LDA run on Co2Pt (space group Cmcm), [100] axis strained uniaxially by -2.4% finished: magnetization M = 1.25 μB per atom
BEEF-vdW run on In2VF6 (space group C2/m), ferromagnetic order finished: magnetization M = 0.11 μB per atom
r²SCAN run on Heusler MnNi2Sb (space group Fm-3m), [001] axis strained uniaxially by +2% finished: magnetization M = 1.06 μB per atom; vs experimental value: unstrained MnNi2Sb (L21, Fm-3m): saturation moment per atom 0.88 μB (spontaneous magnetisation at 4.2 or 5 K)
MS1 run on Fe3Ni (space group P2/m), [100] axis strained uniaxially by -1% finished: magnetization M = 2.15 μB per atom